DFT results

diphosphorus trisulfide in P21/m; PET-MAD-S 1.6+D3(BJ) (machine-learned potential); average volume per atom: 20.1 A^3/atom